When LiLaZr2N4 (lithium lanthanum zirconium nitride) (Cmcm, no. 63) is calculated with r²SCAN, the r²SCAN bandgap excluding SOC is 0.40 eV.
We ran r²SCAN on AgTa3O8 (silver tantalum oxide) (Ibam, no. 72) and found that its r²SCAN bandgap excluding SOC is 2.50 eV.
We ran r²SCAN on NaAg3F4 (sodium silver fluoride) (Pmmn, no. 59) and found that its r²SCAN bandgap excluding SOC is 0.58 eV.
We ran r²SCAN on CaHg2CdF8 (calcium mercury cadmium fluoride) (I-4m2, no. 119) and found that its r²SCAN bandgap excluding SOC is 2.69 eV.
We ran r²SCAN on C19H15NOS2 (P21, no. 4) and found that its r²SCAN bandgap excluding SOC is 3.27 eV.
We ran r²SCAN on C4H4N4O (P21/c, no. 14) and found that its r²SCAN bandgap excluding SOC is 3.26 eV.
When rubidium tellurate (Ama2, no. 40) is calculated with r²SCAN, the r²SCAN bandgap excluding SOC is 3.49 eV.
When KAuI3 (P21/c) is calculated with r²SCAN, the r²SCAN bandgap excluding SOC is 0.54 eV.
We ran r²SCAN on LiScC (lithium scandium carbide) (F-43m, no. 216) and found that its r²SCAN bandgap excluding SOC is 1.27 eV.
We ran r²SCAN on KCuThSeS2 (Cmcm, no. 63) and found that its r²SCAN bandgap excluding SOC is 2.14 eV.
We ran r²SCAN on NaLiPbSe2 (C2/m) and found that its r²SCAN bandgap excluding SOC is 1.87 eV.
When Ca2PaP3 (calcium protactinium phosphide) (C2/m, no. 12) is calculated with r²SCAN, the r²SCAN bandgap excluding SOC is 1.22 eV.